Compound, System, Functional, Remark, Result
a shorted capacitor of wurtzite Al0.67Sc0.33N (0001) between V-ended VN(111) electrodes, "8 cation planes thick, ordered alloy with zigzag chains of the rarer cation, rock-salt VN strained to fit the film, abrupt single-domain model", PBEsol on r2SCAN+rVV10 geometries, the same calculation in HSE06 missed its lab check; an electrode reconstructed, E_C − E_F at the interface that the polarisation points away from 0.58 eV; E_C − E_F at the interface that the polarisation points towards 1.28 eV; hole SBH at the interface on the tail side of the polarization vector 2.25 eV; hole barrier height for polarization directed toward the interface 1.56 eV
"shorted parallel-plate capacitor made of (0001)-oriented WZ Al0.67Sc0.33N and (111)-oriented, titanium-terminated TiN electrodes", "8 cation planes thick, ordered alloy with zigzag chains of the rarer cation, at +1% biaxial strain, rock-salt TiN strained to fit the film, abrupt single-domain model", LDA on r2SCAN+rVV10 geometries, the same calculation in HSE06 missed its lab check, E_C − E_F at the interface that the polarisation points away from 0.42 eV; E_C − E_F at the interface that the polarisation points towards 1.33 eV; hole SBH at the interface on the tail side of the polarization vector 2.34 eV; hole barrier height for polarization directed toward the interface 1.44 eV
a shorted capacitor of wurtzite AlN (0001) between Ta(110) electrodes, "8 cation planes thick, bcc Ta strained to fit the film, abrupt single-domain model", PBEsol with a finer k-mesh on r2SCAN+rVV10 geometries, the same calculation in HSE06 missed its lab check, E_C − E_F at the interface that the polarisation points away from 1.69 eV; E_C − E_F at the interface that the polarisation points towards 2.26 eV; hole SBH at the interface on the tail side of the polarization vector 2.55 eV; hole barrier height for polarization directed toward the interface 1.98 eV
ferroelectric Pca2_1 Hf0.5Zr0.5O2(001) film sandwiched between W(110) electrodes under short-circuit conditions, "8 cation planes thick, ordered alloy, bcc W strained to fit the film, abrupt single-domain model, polarization counted from cubic fluorite, with 1/2 H added for each outermost cation at its top interface, polarized away from the top interface", RPBE on r2SCAN+rVV10 geometries, the same calculation in HSE06 missed its lab check, E_C − E_F at the interface that the polarisation points away from 1.63 eV; E_C − E_F at the interface that the polarisation points towards 1.70 eV; hole SBH at the interface on the tail side of the polarization vector 2.53 eV; hole barrier height for polarization directed toward the interface 2.46 eV
P4mm BaTiO3(001) slab between two SrO-terminated SrRuO3(001) electrodes held at the same potential, "17 cation planes thick, ending in TiO2, cubic perovskite SrRuO3 strained to fit the film, abrupt single-domain model, with Zr in place of all the outermost cations at its top interface, polarized toward the top interface", RPBE on r2SCAN+rVV10 geometries, the same calculation in HSE06 missed its lab check, E_C − E_F at the interface that the polarisation points away from 0.99 eV; E_C − E_F at the interface that the polarisation points towards 0.45 eV; hole SBH at the interface on the tail side of the polarization vector 0.90 eV; hole barrier height for polarization directed toward the interface 1.45 eV
a shorted capacitor of wurtzite GaN (0001) between Ti(0001) electrodes, "8 cation planes thick, hcp Ti strained to fit the film, single domain", HSE06 band edges on the r2SCAN+rVV10 line-up, "this method missed its lab check; an electrode reconstructed; an interface reacted; carriers spilled into the film in r2SCAN+rVV10, so barriers and fields reflect a pinned band edge, not the interface; in GaN, electron barriers came out too high and hole barriers too low", E_C − E_F at the interface that the polarisation points away from 0.36 eV; E_C − E_F at the interface that the polarisation points towards 1.66 eV; hole SBH at the interface on the tail side of the polarization vector 2.87 eV; hole barrier height for polarization directed toward the interface 1.56 eV
ferroelectric t-BaTiO3(001) (P4mm) between (001)-oriented platinum plates with no voltage across them, "17 cation planes thick, ending in BaO, fcc Pt strained to fit the film, abrupt single-domain model", r2SCAN+rVV10, the same calculation in HSE06 missed its lab check, E_C − E_F at the interface that the polarisation points away from 0.60 eV; E_C − E_F at the interface that the polarisation points towards 1.06 eV; hole SBH at the interface on the tail side of the polarization vector 1.63 eV; hole barrier height for polarization directed toward the interface 1.18 eV
a shorted capacitor of wurtzite ZnO (0001) between Pt(111) electrodes, "8 cation planes thick, fcc Pt strained to fit the film, abrupt single-domain model", r2SCAN+rVV10, "the same calculation in HSE06 missed its lab check; carriers spilled into the film in r2SCAN+rVV10, so barriers and fields reflect a pinned band edge, not the interface", E_C − E_F at the interface that the polarisation points away from -0.11 eV; E_C − E_F at the interface that the polarisation points towards 0.52 eV; hole SBH at the interface on the tail side of the polarization vector 1.30 eV; hole barrier height for polarization directed toward the interface 0.67 eV
ferroelectric Pca2_1 HfO2(001) film sandwiched between Re(0001) electrodes under short-circuit conditions, "8 cation planes thick, hcp Re strained to fit the film, abrupt single-domain model, polarization counted from cubic fluorite", RPBE on r2SCAN+rVV10 geometries, the same calculation in HSE06 missed its lab check; the electrode is strained by up to 5.3%, E_C − E_F at the interface that the polarisation points away from 1.46 eV; E_C − E_F at the interface that the polarisation points towards 2.46 eV; hole SBH at the interface on the tail side of the polarization vector 3.18 eV; hole barrier height for polarization directed toward the interface 2.18 eV
a shorted capacitor of polar (Pca21) Hf0.5Zr0.5O2 (001) between Mo(110) electrodes, "6 cation planes thick, ordered alloy, bcc Mo strained to fit the film, abrupt single-domain model, polarization counted from cubic fluorite", r2SCAN+rVV10, the same calculation in HSE06 missed its lab check; the film is so thin that its interfaces distort its middle, E_C − E_F at the interface that the polarisation points away from 1.56 eV; E_C − E_F at the interface that the polarisation points towards 1.41 eV; hole SBH at the interface on the tail side of the polarization vector 3.07 eV; hole barrier height for polarization directed toward the interface 3.22 eV
SrRuO3(001)/wz-AlN(0001)/SrRuO3(001) heterostructure in short circuit with SrO electrode termination at both interfaces, "8 cation planes thick, cubic perovskite SrRuO3 strained to fit the film, abrupt single-domain model", TASK on r2SCAN+rVV10 geometries, "the same calculation in HSE06 missed its lab check; an electrode reconstructed; carriers spilled into the film in r2SCAN+rVV10, so barriers and fields reflect a pinned band edge, not the interface", E_C − E_F at the interface that the polarisation points away from 6.20 eV; E_C − E_F at the interface that the polarisation points towards 0.73 eV; hole SBH at the interface on the tail side of the polarization vector -0.39 eV; hole barrier height for polarization directed toward the interface 5.08 eV
"shorted parallel-plate capacitor made of (0001)-oriented WZ Zn0.67Mg0.33O and (111)-oriented, tantalum-terminated TaN electrodes", "8 cation planes thick, ordered alloy with zigzag chains of the rarer cation, rock-salt TaN strained to fit the film, single domain", PBEsol on r2SCAN+rVV10 geometries, "the same calculation in HSE06 missed its lab check; an interface reacted; carriers spilled into the film in r2SCAN+rVV10, so barriers and fields reflect a pinned band edge, not the interface", E_C − E_F at the interface that the polarisation points away from -0.22 eV; E_C − E_F at the interface that the polarisation points towards -0.64 eV; hole SBH at the interface on the tail side of the polarization vector 1.85 eV; hole barrier height for polarization directed toward the interface 2.27 eV
shorted MIM capacitor with a wurtzite GaN(0001) dielectric and Mo(110) electrodes, "8 cation planes thick, bcc Mo strained to fit the film, abrupt single-domain model", PBEsol on r2SCAN+rVV10 geometries, "the same calculation in HSE06 missed its lab check; a band edge is near the Fermi level in r2SCAN+rVV10, so carriers may spill into the film; in GaN, electron barriers came out too high and hole barriers too low", E_C − E_F at the interface that the polarisation points away from 0.04 eV; E_C − E_F at the interface that the polarisation points towards 1.09 eV; hole SBH at the interface on the tail side of the polarization vector 1.86 eV; hole barrier height for polarization directed toward the interface 0.80 eV
a shorted capacitor of tetragonal (P4mm) BaTiO3 (001) between Cr(001) electrodes, "16 cation planes thick, ending in TiO2 below and BaO above, bcc Cr strained to fit the film, single domain, polarized away from the top interface", r2SCAN+rVV10, "the same calculation in HSE06 missed its lab check; an interface reacted; carriers spilled into the film in r2SCAN+rVV10, so barriers and fields reflect a pinned band edge, not the interface", E_C − E_F at the interface that the polarisation points away from -0.44 eV; E_C − E_F at the interface that the polarisation points towards 0.01 eV; hole SBH at the interface on the tail side of the polarization vector 2.67 eV; hole barrier height for polarization directed toward the interface 2.23 eV
short-circuited capacitor of tetragonal P4mm BaTiO3(001) with VN(001) electrodes, "17 cation planes thick, ending in TiO2, rock-salt VN strained to fit the film, abrupt single-domain model", r2SCAN+rVV10, "the same calculation in HSE06 missed its lab check; carriers spilled into the film in r2SCAN+rVV10, so barriers and fields reflect a pinned band edge, not the interface", E_C − E_F at the interface that the polarisation points away from -0.11 eV; E_C − E_F at the interface that the polarisation points towards -0.21 eV; hole SBH at the interface on the tail side of the polarization vector 2.33 eV; hole barrier height for polarization directed toward the interface 2.43 eV
a shorted capacitor of tetragonal (P4mm) PbTiO3 (001) between Pt(001) electrodes, "17 cation planes thick, ending in PbO, fcc Pt strained to fit the film, single domain, with Ba in place of all the outermost cations at its top interface, polarized toward the top interface", r2SCAN+rVV10, "the same calculation in HSE06 missed its lab check; carriers spilled into the film in r2SCAN+rVV10, so barriers and fields reflect a pinned band edge, not the interface", E_C − E_F at the interface that the polarisation points away from 1.17 eV; E_C − E_F at the interface that the polarisation points towards -0.07 eV; hole SBH at the interface on the tail side of the polarization vector 0.82 eV; hole barrier height for polarization directed toward the interface 2.06 eV
wurtzite GaN(0001) thin film sandwiched between WSi2(110) electrodes under short-circuit conditions, "8 cation planes thick, tetragonal WSi2 strained to fit the film, abrupt single-domain model", r2SCAN+rVV10, "the same calculation in HSE06 missed its lab check; the electrode is strained by up to 6.1%; an electrode reconstructed; in GaN, electron barriers came out too high and hole barriers too low", E_C − E_F at the interface that the polarisation points away from 0.49 eV; E_C − E_F at the interface that the polarisation points towards 1.41 eV; hole SBH at the interface on the tail side of the polarization vector 1.81 eV; hole barrier height for polarization directed toward the interface 0.89 eV
a shorted capacitor of polar (Pca21) Hf0.5Zr0.5O2 (001) between Al(111) electrodes, "8 cation planes thick, ordered alloy, fcc Al strained to fit the film, abrupt single-domain model, polarization counted from cubic fluorite", r2SCAN+rVV10, the same calculation in HSE06 missed its lab check; the electrode is strained by up to 6.9%, E_C − E_F at the interface that the polarisation points away from 1.48 eV; E_C − E_F at the interface that the polarisation points towards 1.50 eV; hole SBH at the interface on the tail side of the polarization vector 3.11 eV; hole barrier height for polarization directed toward the interface 3.09 eV
ferroelectric Pca2_1 Hf0.5Zr0.5O2(111) film sandwiched between Ru(0001) electrodes under short-circuit conditions, "6 cation planes thick, ordered alloy, hcp Ru strained to fit the film, abrupt single-domain model, polarization counted from cubic fluorite, with 1/2 F added for each outermost cation at its top interface, polarized away from the top interface", PBEsol on r2SCAN+rVV10 geometries, the same calculation in HSE06 missed its lab check, E_C − E_F at the interface that the polarisation points away from 1.53 eV; E_C − E_F at the interface that the polarisation points towards 1.77 eV; hole SBH at the interface on the tail side of the polarization vector 2.51 eV; hole barrier height for polarization directed toward the interface 2.26 eV
a shorted capacitor of wurtzite Al0.75Sc0.25N (0001) between Zr-ended ZrN(111) electrodes, "8 cation planes thick, ordered alloy with zigzag chains of the rarer cation, rock-salt ZrN strained to fit the film, abrupt single-domain model", r2SCAN+rVV10, "the same calculation in HSE06 missed its lab check; a band edge is near the Fermi level in r2SCAN+rVV10, so carriers may spill into the film", E_C − E_F at the interface that the polarisation points away from 0.26 eV; E_C − E_F at the interface that the polarisation points towards 1.47 eV; hole SBH at the interface on the tail side of the polarization vector 3.98 eV; hole barrier height for polarization directed toward the interface 2.77 eV
"shorted parallel-plate capacitor made of (0001)-oriented WZ Al0.67Sc0.33N and (111)-oriented, nitrogen-terminated HfN electrodes", "8 cation planes thick, ordered alloy with zigzag chains of the rarer cation, rock-salt HfN strained to fit the film, abrupt single-domain model", self-consistent HSE06 on r2SCAN+rVV10 geometries, the same calculation in HSE06 missed its lab check; an electrode reconstructed; a hybrid is unreliable in the metal, E_C − E_F at the interface that the polarisation points away from 2.37 eV; E_C − E_F at the interface that the polarisation points towards 1.46 eV; hole SBH at the interface on the tail side of the polarization vector 1.66 eV; hole barrier height for polarization directed toward the interface 2.58 eV
P4mm PbZr0.5Ti0.5O3(001) slab between two IrO2-terminated SrIrO3(001) electrodes held at the same potential, "17 cation planes thick, ending in PbO, ordered alloy, cubic perovskite SrIrO3 strained to fit the film, abrupt single-domain model", spin-polarized r2SCAN+rVV10 on geometries relaxed without spin, the same calculation in HSE06 missed its lab check; sensitive to spin, E_C − E_F at the interface that the polarisation points away from 1.88 eV; E_C − E_F at the interface that the polarisation points towards 0.81 eV; hole SBH at the interface on the tail side of the polarization vector 0.94 eV; hole barrier height for polarization directed toward the interface 2.01 eV
a shorted capacitor of polar (Pca21) Hf0.5Zr0.5O2 (001) between Ti-ended TiN(111) electrodes, "8 cation planes thick, ordered alloy, rock-salt TiN strained to fit the film, abrupt single-domain model, polarization counted from cubic fluorite, with 1/2 O added for each outermost cation at its top interface, polarized away from the top interface", PBEsol on r2SCAN+rVV10 geometries, the same calculation in HSE06 missed its lab check; the film became distorted at an interface, E_C − E_F at the interface that the polarisation points away from 0.56 eV; E_C − E_F at the interface that the polarisation points towards 0.45 eV; hole SBH at the interface on the tail side of the polarization vector 3.46 eV; hole barrier height for polarization directed toward the interface 3.56 eV
shorted metal-ferroelectric-metal structure of Pca2_1 Hf0.5Zr0.5O2(001) with Mo-terminated MoN(0001) as top and bottom electrodes, "8 cation planes thick, ordered alloy, NiAs-type MoN strained to fit the film, abrupt single-domain model, polarization counted from cubic fluorite", RPBE on r2SCAN+rVV10 geometries, the same calculation in HSE06 missed its lab check; the electrode is strained by up to 8.1%, E_C − E_F at the interface that the polarisation points away from 1.18 eV; E_C − E_F at the interface that the polarisation points towards 1.90 eV; hole SBH at the interface on the tail side of the polarization vector 2.98 eV; hole barrier height for polarization directed toward the interface 2.27 eV
P4mm PbZr0.5Ti0.5O3(001) slab between two NiO2-terminated LaNiO3(001) electrodes held at the same potential, "17 cation planes thick, ending in PbO, ordered alloy, cubic perovskite LaNiO3 strained to fit the film, abrupt single-domain model", r2SCAN+rVV10, "the same calculation in HSE06 missed its lab check; the electrode is strained by up to 5.1%; sensitive to spin; carriers spilled into the film in r2SCAN+rVV10, so barriers and fields reflect a pinned band edge, not the interface", E_C − E_F at the interface that the polarisation points away from 3.10 eV; E_C − E_F at the interface that the polarisation points towards 1.66 eV; hole SBH at the interface on the tail side of the polarization vector -0.28 eV; hole barrier height for polarization directed toward the interface 1.16 eV
"RhAl(001)/PbTiO3(001)/RhAl(001) capacitor (P4mm film, Rh-terminated electrodes) under short-circuit boundary conditions", "16 cation planes thick, ending in TiO2 below and PbO above, CsCl-type RhAl strained to fit the film, abrupt single-domain model, polarized away from the top interface", r2SCAN+rVV10, "the same calculation in HSE06 missed its lab check; the electrode is strained by up to 7.8%; carriers spilled into the film in r2SCAN+rVV10, so barriers and fields reflect a pinned band edge, not the interface", E_C − E_F at the interface that the polarisation points away from 0.80 eV; E_C − E_F at the interface that the polarisation points towards -0.34 eV; hole SBH at the interface on the tail side of the polarization vector 1.19 eV; hole barrier height for polarization directed toward the interface 2.34 eV
"shorted parallel-plate capacitor made of (0001)-oriented WZ Al0.75Sc0.25N and (111)-oriented, silicon-terminated NiSi2 electrodes", "8 cation planes thick, ordered alloy with zigzag chains of the rarer cation, fluorite-type NiSi2 strained to fit the film, abrupt single-domain model", PBEsol on r2SCAN+rVV10 geometries, the same calculation in HSE06 missed its lab check, E_C − E_F at the interface that the polarisation points away from 1.82 eV; E_C − E_F at the interface that the polarisation points towards 1.72 eV; hole SBH at the interface on the tail side of the polarization vector 1.69 eV; hole barrier height for polarization directed toward the interface 1.79 eV
"shorted parallel-plate capacitor made of (0001)-oriented WZ GaN and (111)-oriented, nitrogen-terminated HfN electrodes", "8 cation planes thick, rock-salt HfN strained to fit the film, abrupt single-domain model", PBEsol on r2SCAN+rVV10 geometries, "the same calculation in HSE06 missed its lab check; an electrode reconstructed; sensitive to the k-mesh; a band edge is near the Fermi level in r2SCAN+rVV10, so carriers may spill into the film; in GaN, electron barriers came out too high and hole barriers too low", E_C − E_F at the interface that the polarisation points away from 0.03 eV; E_C − E_F at the interface that the polarisation points towards 0.33 eV; hole SBH at the interface on the tail side of the polarization vector 1.87 eV; hole barrier height for polarization directed toward the interface 1.57 eV
shorted MIM capacitor with a wurtzite Al0.67Sc0.33N(0001) dielectric and Al(111) electrodes, "8 cation planes thick, ordered alloy with zigzag chains of the rarer cation, fcc Al strained to fit the film, abrupt single-domain model, with 1/3 N added for each outermost cation at its top interface, polarized toward the top interface", r2SCAN+rVV10, the same calculation in HSE06 missed its lab check; an electrode reconstructed, E_C − E_F at the interface that the polarisation points away from 0.86 eV; E_C − E_F at the interface that the polarisation points towards 0.86 eV; hole SBH at the interface on the tail side of the polarization vector 2.45 eV; hole barrier height for polarization directed toward the interface 2.45 eV
shorted ferroelectric capacitor of (001)-oriented HfO2 (space group Pca2_1) with SrO-terminated SrVO3(001) electrodes, "8 cation planes thick, cubic perovskite SrVO3 strained to fit the film, abrupt single-domain model, polarization counted from cubic fluorite", PBEsol on r2SCAN+rVV10 geometries, the same calculation in HSE06 missed its lab check; the electrode is strained by up to 7.2%; sensitive to spin, E_C − E_F at the interface that the polarisation points away from 1.83 eV; E_C − E_F at the interface that the polarisation points towards 2.27 eV; hole SBH at the interface on the tail side of the polarization vector 2.62 eV; hole barrier height for polarization directed toward the interface 2.17 eV
shorted MIM capacitor with a wurtzite Al0.67Sc0.33N(0001) dielectric and Mo(110) electrodes, "8 cation planes thick, ordered alloy with zigzag chains of the rarer cation, bcc Mo strained to fit the film, abrupt single-domain model, with 2/3 N added for each outermost cation at its top interface, polarized toward the top interface", HSE06 band edges on the r2SCAN+rVV10 line-up, this method missed its lab check, E_C − E_F at the interface that the polarisation points away from 1.40 eV; E_C − E_F at the interface that the polarisation points towards 1.98 eV; hole SBH at the interface on the tail side of the polarization vector 2.87 eV; hole barrier height for polarization directed toward the interface 2.30 eV
a shorted capacitor of monoclinic (P21/c) HfO2 (001) between W(110) electrodes, "8 cation planes thick, clamped to the polar phase's lattice, twofold axis a along the polar phase's long axis, bcc W strained to fit the film, abrupt single-domain model", PBEsol with a finer k-mesh on r2SCAN+rVV10 geometries, the same calculation in HSE06 missed its lab check, mean electron SBH of the two contacts 1.06 eV; p-type SBH (average of both contacts) 2.96 eV